We ran r²SCAN on trigonal Zn$_3$S$_2$Te (P3m1, no. 156) and found that its formation enthalpy is -0.78 eV/atom.